Computed values

With rev-vdW-DF2, we obtain for H2 adsorbed on Al/Rh-terminated RhAl(110) precovered with 9.9 F per nm² (1.01 nm² cell) (remark: the surface itself rearranges; it may split as it lands; the layer has a lower arrangement that the search missed; the search may have missed a lower arrangement of the layer; may include a further rebuilding of the surface) a net Bader charge on the adsorbate of 0.01 e, a work function change on adsorption of -0.30 eV and a highest harmonic wavenumber of the adsorbate of 2407 cm-1.
Calculations on the recoil ejection of HfCl4 from the surface of amorphous HfO₂ with 6.7 OH per 100 Å², then with 6.7 OH per 100 Å² replaced by Cl (Hf at z_top − 2.37 Å (z_top = highest atom), HfCl₄ kicked as one unit along the outward normal with its shared ligands, bonded to the surface via 2 Hf-O and 4 Cl-Hf, A = 1.19 nm², T = 0 K, 11.8 eV recoil, single trajectory) with r2SCAN molecular dynamics (remark: a learned potential made the glass) yield a gain in potential energy (at 20.04 fs) of 1.86 eV, a gain in potential energy (at 44.04 fs) of 4.30 eV, a gain in potential energy (at 74.04 fs) of 6.25 eV, a gain in potential energy (at 110.04 fs) of 7.70 eV, a gain in potential energy (at 158.04 fs) of 9.05 eV and a gain in potential energy (at 227.04 fs) of 8.44 eV.
Calculations on the reaction Rh(acac)3* → Rh(acac)2* + acac* on Rh(211) precovered with 5.6 O per nm² (1.78 nm² cell, acac: acetylacetonate) with harmonic transition-state theory on r2SCAN+rVV10//rev-vdW-DF2 (remark: the same calculation in rev-vdW-DF2 missed its lab check on clean surfaces' barriers; DFT didn't follow the whole path; the slab's lower magnetic state isn't used; may be too fast, as any rise to the separated fragments isn't counted) yield a log10 of the forward rate constant in s⁻¹ (200 °C) of 2.6, a log10 of the forward rate constant in s⁻¹ (300 °C) of 4.6 and a log10 of the forward rate constant in s⁻¹ (400 °C) of 6.1.
With RPBE//r2SCAN+rVV10, we obtain for the etch step (*NH)3SiF + HF(g) + HF(g) → (*NH)2SiF2 + *NH2 + HF(g) (HF breaking the Si-N back bond, with a second HF as the proton's relay; NH in place of three of the site's O neighbours) on α-cristobalite SiO2(101) with 4.9 single silanols per nm² (1.63 nm² cell) (remark: r2SCAN+rVV10 missed its lab check on barriers; a higher saddle may lie on the way; the saddle covers only a later part of the step) an activation barrier (from the adsorbed state) of 0.58 eV and a transition-state energy (relative to the separated reactants) of 0.05 eV.
With r2SCAN+rVV10, we obtain for the reaction Ca-O + HF → Ca-F + H-O of one molecule with one Ca-O bond in amorphous phase of CaMgSi₂O₆ (single typical site, bond length 2.43 Å, first shell of target Ca: 7 O, of leaving O: 1 Si and 3 Ca, angles to the bond at O: 105°, 110°, 117°) (remark: barely checked against measurements; a learned potential made the glass; other bonds change too; probably about 0.2 eV too low, to judge by coupled cluster on molecules; the search is unsure in glasses with a metal) a transition-state energy (relative to the free gas and the empty glass) of 0.06 eV and an activation barrier (from the molecule's lowest state beside the bond) of 0.80 eV.
With ωB97M-V/SMD//B3LYP-D4 with 12 explicit outer waters, we obtain for the reaction [Ge(OH)₄] + C₆H₆O ⇌ [Ge(C₆H₅O)(OH)₃(H₂O)] in aqueous solution (ligand, in any protonation state: phenolate) (remark: not checked against measurements, and ωB97M-V/SMD's mean absolute error on binding constants is 2.5 log units) a log10 of the equilibrium constant at 25 °C of -2.4 and a standard Gibbs energy of reaction at 25 °C of 14.0 kJ/mol.
Calculations on the gas-phase dissociative ionization e⁻ + Y(OEt)3 → Y(OEt)2 + OEt⁺ (rearranged) + 2 e⁻ with r2SCAN-D4//ωB97X-D3(BJ) (remark: not checked against measurements) yield a thermochemical threshold energy at 0 K of 10.89 eV.
Calculations on a Fe substitutional on Ga next to an In substitutional on Ga in α-GaN (charge 0, spin 5/2, about Cs symmetry, nucleus: Ga with 4 N at 1.94 to 1.96 Å, 3.19 Å from the atom with the most spin, mean of 2 alike) with HSE06 yield a net spin on the atom (in its Voronoi cell) of 0.009 electrons, a net s spin on the atom (in its PAW sphere) of 0.002 electrons, a net p spin on the atom (in its PAW sphere) of 0.004 electrons and a net d spin on the atom (in its PAW sphere) of 0.004 electrons.
Calculations on the reaction N-H* + Sb(OEt)3 → N-Sb(OEt)2* + EtOH (first ligand exchange) on β-Si₃N₄(0001) surface with 6.0 NH₂/nm² and 6.0 NH/nm² (1.50 nm² supercell) with r2SCAN+rVV10 yield a Bader charge of the reacting N atom at the transition state of -1.68 e, a Bader charge of the reacting H atom at the transition state of 0.55 e, a Bader charge of the reacting Sb atom at the transition state of 1.85 e and a Bader charge of the reacting O atom at the transition state of -1.21 e.
With r²SCAN, we obtain for a Zn atom (bonded to 4 O; 3.65 Å from the defect) at interstitial H (charge +1; as a hydroxyl; nearest metals Zn at 2.4 Å, Zn at 2.4 Å, Zn at 2.5 Å, Zn at 2.6 Å and Zn at 2.8 Å) in amorphous gallium zinc oxide with an atomic Ga:Zn ratio of 1:5 (remark: such values missed their lab check; a learned potential made the glass; includes a lasting rearrangement of the glass) a quadrupole coupling C_Q of ⁶⁷Zn of -10.9 MHz and a field-gradient asymmetry η of 0.64.
With ωB97M-V/C-PCM//B3LYP-D4, we obtain for the aqueous cleavage of the Ge-O bond of GeF3-OSiH3 (a cluster model of SiGe's oxide) by acid hydrolysis with H3O⁺ (3 further explicit waters, etchant at 1 mol/L, associative path) (remark: this method missed its lab check; in ωB97M-V/SMD it lies below a neighboring minimum, so is no barrier from that side) a Gibbs energy of the fourth transition state relative to the separated reactants (H transfer, 25 °C) of 6.0 kJ/mol.
With r2SCAN with half a core hole, we obtain for an O atom (neighbours Zn at 1.89 Å (which has 4 O), Zn at 1.90 Å (4 O), Zn at 1.99 Å (4 O), Zn at 2.10 Å (5 O)) in amorphous InGaZnO4 (cooled at 270 K/ps) (defect-free, quenched sample 6, 1 eV broadening, energy scale calibrated to ZnO's measured peak) (remark: such values missed their lab check; a learned potential made the glass) an onset of the O K-edge absorption (where the cross-section reaches 0.25 Mb) of 532.14 eV, a centroid of the O K-edge absorption (over 528 to 548 eV) of 539.22 eV, a peak energy of the O K-edge absorption (1st of 4 peaks) of 533.6 eV, a peak energy of the O K-edge absorption (2nd of 4 peaks) of 536.0 eV, a peak energy of the O K-edge absorption (3rd of 4 peaks) of 538.3 eV and a peak energy of the O K-edge absorption (4th of 4 peaks) of 543.2 eV.
With r²SCAN, we obtain for an O atom (bonded to 2 In, 1 Ga and 1 Zn; 2.91 Å from the defect) at an O vacancy with one H 2.2 Å away (charge -1; as H on metal; the missing O was bonded to 1 In and 2 Ga; the metals nearest to the vacant site are Ga at 1.0 Å, Ga at 1.8 Å, In at 2.7 Å, In at 3.0 Å and Zn at 3.4 Å) in amorphous 2:1:1 indium-gallium-zinc oxide (remark: such values missed their lab check; a learned potential made the glass; metals trap two of the electrons, and in HSE06 such forms are almost never as stable as charge +1; the sign means little, as η is near 1) a quadrupole coupling C_Q of ¹⁷O of -1.69 MHz and a field-gradient asymmetry η of 0.93.
With optB88-vdW//rev-vdW-DF2, we obtain for the bond scission of adsorbed C₂H₆ that gives C₂H₅* and H* on iridium (100) (remark: the same calculation in rev-vdW-DF2 missed its lab check) an activation barrier from the adsorbed reactant of 0.40 eV and an energy of the transition state relative to the gas-phase reactant of 0.05 eV.
With TASK on r2SCAN+rVV10 geometries, we obtain for a polar orthorhombic Hf₀.₅Zr₀.₅O₂(001) thin film (space group Pca2_1) with silicon-terminated CoSi₂(001) top and bottom electrodes shorted together (8 cation planes thick, ordered alloy, fluorite-type CoSi2 strained to fit the film, abrupt single-domain model, polarization counted from cubic fluorite, with 1/2 O added and 1/2 H added for each outermost cation at its top interface) (remark: not checked against measurements; the electrode is strained by up to 5.1%; an electrode reconstructed; electrons in the film probably pin an interface's barrier) a difference between the polarities in the two interfaces' mean electron barrier (polarized up minus down) of -1.33 eV.
With HISS, we obtain for an O vacancy near the interface of SiO2 on the polar faces of 4H-SiC (5.6 Å into the amorphous SiO2 from interface 2, the C face, (000-1), of 4H-SiC against SiO2, total charge 0, reaction: Si-Si + H2 → Si-H + H-Si) (remark: one path at one site in one model; not checked against measurements) an energy of the initial state relative to the neutral site alone and H2 in the gas of 0.03 eV, an energy of the transition state relative to the neutral site alone and H2 in the gas of 2.61 eV and an energy of the final state relative to the neutral site alone and H2 in the gas of -0.61 eV.
Calculations on the gas-phase dissociative ionization e⁻ + La(NEtMe)2(OH) → La(NEtMe)(OH)⁺ + NEtMe + 2 e⁻ with B2GP-PLYP-D3(BJ)//ωB97X-D3(BJ) (remark: not checked against measurements) yield a thermochemical threshold energy at 0 K of 8.08 eV.
With LAK on r2SCAN geometries, we obtain for a Zn atom (with a share of the trapped electrons; neighbours O at 1.91, 2.03 and 2.17 Å; nearest metal Zn at 2.55 Å; 1.9 Å from the defect) at an O vacancy holding one H (charge -1; as H on metal; the missing O was bonded to 1 In and 3 Zn; nearest metals Zn at 1.9 Å, Zn at 2.1 Å, Zn at 2.1 Å, In at 2.2 Å and Zn at 3.1 Å) in amorphous In-Zn oxide (In:Zn = 1:3) (remark: such values missed their lab check; a learned potential made the glass; it may ionize in a larger cell; metals trap two of the electrons, and in HSE06 such forms are almost never as stable as charge +1) a quadrupole coupling C_Q of ⁶⁷Zn of -24.7 MHz and a field-gradient asymmetry η of 0.75.
Calculations on brittle cleavage parallel to the (101̄0) crystallographic plane of Re [P6₃/mmc] (cut across the 1.59 Å interlayer gap) with r²SCAN (remark: in r2SCAN the structure is unstable, or nearly so, even before it's strained) yield a rigid separation energy (at a rigid opening of 0.15 Å) of 0.220 J/m², a rigid separation energy (at a rigid opening of 0.3 Å) of 0.733 J/m², a rigid separation energy (at a rigid opening of 0.45 Å) of 1.354 J/m², a rigid separation energy (at a rigid opening of 0.5 Å) of 1.562 J/m², a rigid separation energy (at a rigid opening of 0.6 Å) of 1.978 J/m² and a rigid separation energy (at a rigid opening of 0.8 Å) of 2.780 J/m².
Calculations on monoclinic (P21/c) Hf0.5Zr0.5O2 with Ho on 6.25% of the cation sites and compensating vacancies on 1.56% of the O sites (stress-free, one quasi-random Hf15Zr15Ho2O63 cell) with r2SCAN+rVV10 (remark: not checked against measurements) yield an energy relative to the polar Pca21 phase of -28.7 meV per formula unit.
With PBEsol, we obtain for N diffusion along the coincidence interface of Ru(0001) with Ti(0001) (matched at 16:13 surface cells, rotated by 13.9°, Ti strained by 2.2% and 2.2%) (remark: the same calculation in r2SCAN missed its lab check; an idealized interface; the defect probably lies lower away from the interface) an activation energy including any defect formation (along [2-1-10]) of 0.39 eV, an activation energy including any defect formation (along [01-10]) of 0.39 eV, an activation energy in the easiest direction minus the bulk's of -0.67 eV and an activation energy in the easiest direction minus the bulk's, plus the segregation energy of -4.39 eV.
With r2SCAN with a full core hole, we obtain for an O atom (neighbours Ga at 1.80 Å (which has 4 O), Ga at 1.82 Å (4 O), Zn at 1.97 Å (5 O)) in amorphous gallium zinc oxide with an atomic Ga:Zn ratio of 5:1 (defect-free, melt-quenched sample 7, broadened by 1 eV, energy scale aligned to the experimental peak of ZnO) (remark: not checked against measurements; a learned potential made the glass) a peak cross-section of the O K-edge absorption (1st of 3 peaks) of 0.92 Mb, a peak cross-section of the O K-edge absorption (2nd of 3 peaks) of 0.95 Mb and a peak cross-section of the O K-edge absorption (3rd of 3 peaks) of 0.51 Mb.
With DD-PBE0 on HSE06 geometries, we obtain for a Co substitutional on Sn in tetragonal rutile SnO₂ (charge +1, spin 1, about C2v symmetry, nucleus: Sn with 6 O at 2.04 to 2.13 Å, 3.58 Å from the atom with the most spin, mean of 2 alike) (remark: the ground state is unsure) a net spin on the atom (in its Voronoi cell) of 0.000 electrons.
With optB88-vdW//rev-vdW-DF2, we obtain for the reaction SiH₂Cl₂* → SiH₂Cl* + Cl* on Ru/Si-terminated CsCl-type RuSi(110) with 3.1 PF₃ per nm² preadsorbed (supercell area of 0.97 nm²) (remark: not checked against measurements; it may split as it lands) a reaction energy (each species adsorbed separately) of 0.05 eV.
With RPBE//rev-vdW-DF2, we obtain for the reaction Ti(N(CH3)2)2Cl2* → Ti(N(CH3)2)2Cl* + Cl* on Si-terminated C54-TiSi2(111) precovered with 8.8 Cl per nm² (supercell area of 1.36 nm²) (remark: the barrier may be too high, as the path starts above the reactants' lowest state; the saddle has no imaginary mode on a rigid slab; the surface itself rearranges; counts from the reactant's rearranged layer; the top may be too high, as its layer is in a higher form than the reactant's; the search may have missed a lower arrangement of the layer; may include a further rebuilding of the surface; it binds differently on the clean surface) an energy of the transition state less that on the clean surface, both relative to the gas of 2.59 eV.
Calculations on a Ti substitutional on Mg next to a H interstitial in periclase (MgO) (charge -1, spin 1, about C3v symmetry, nucleus: O with 6 Mg at 2.00 to 2.23 Å and 1 H at 2.05 Å, 3.74 Å from the atom with the most spin) with DD-PBE0 on HSE06 geometries yield an isotropic ¹⁷O hyperfine coupling a of 3.00 MHz, an axial ¹⁷O hyperfine coupling b (A∥ = a + 2b) of 0.22 MHz, a quadrupole coupling eQVzz/h of ¹⁷O of 1.65 MHz and a net spin on the atom (in its Voronoi cell) of -0.005 electrons.
Calculations on gaseous CN (name: cyano radical) with binary-encounter-Bethe (BEB) theory on G0W0 levels//ωB97X-D3(BJ) (remark: not checked against measurements) yield a total electron-impact ionization cross section at 15 eV of 0.0633 Å², a total electron-impact ionization cross section at 20 eV of 0.763 Å², a total electron-impact ionization cross section at 30 eV of 1.84 Å², a total electron-impact ionization cross section at 50 eV of 2.84 Å², a total electron-impact ionization cross section at 70 eV of 3.14 Å² and a total electron-impact ionization cross section at 100 eV of 3.16 Å².
Calculations on Zn(C₂H₅)₂ adsorbed on the W (110) facet with r2SCAN+rVV10//rev-vdW-DF2 (remark: the same calculation in rev-vdW-DF2 missed its lab check; some starts fell apart, so it may be short-lived) yield an adsorption energy (negative if bound) of -2.24 eV and a formation energy (against Zn(s), CH4(g) and H2(g)) of 1.98 eV.
Calculations on vanadium (V, which isn't a vacancy) on Hf's site in HfSiO4 [I41/amd] (charge -1, spin 1, about Cs symmetry, nucleus: O with 1 Si at 1.62 Å, 1 V at 2.10 Å and 1 Hf at 2.22 Å, 2.1 Å from the atom with the most spin, mean of 2 alike) with DD-PBE0 on HSE06 geometries (remark: the sign means little, as η is near 1) yield a quadrupole coupling eQVzz/h of ¹⁷O of 3.40 MHz.
Calculations on a B substitutional on Si next to a Cl substitutional on C in 4H-SiC [P6₃mc] (4H host, C1-symmetric defect of net charge +1) with HSE06 at r2SCAN's lattice yield a mean distance from B to 3 C neighbours (for the defect's B) of 1.646 Å.
Calculations on the reaction Ru(EtCp)2* + O* → Ru(cyclo[C(CH2CH3)CCHCHCH])(EtCp)* + OH* on Ru(10-15) precovered with 5.9 O per nm² (supercell area of 1.69 nm²) with harmonic transition-state theory on RPBE//rev-vdW-DF2 (remark: the layer rearranges into a higher form than its reference, and a lower one may exist; an adsorbate's ring lies on the surface, and has nearly left its metal; an adsorbed state may be short-lived; the search may have missed a lower arrangement of the layer; may be too fast, as any rise to the separated fragments isn't counted) yield a log10 of the forward rate constant in s⁻¹ (200 °C, per site at unit coverages) of -10.0, a log10 of the forward rate constant in s⁻¹ (300 °C, per site at unit coverages) of -6.1 and a log10 of the forward rate constant in s⁻¹ (400 °C, per site at unit coverages) of -3.3.
With PW6B95-D3(BJ)//ωB97X-D3(BJ), we obtain for the product complex of the gas-phase abstraction V(N(CH3)2)4 + OH → V(CH3NCH2)(N(CH3)2)3 + H2O (total spin 1) (remark: not checked against measurements) an enthalpy at 298 K relative to the separated reactants of -180.4 kJ/mol.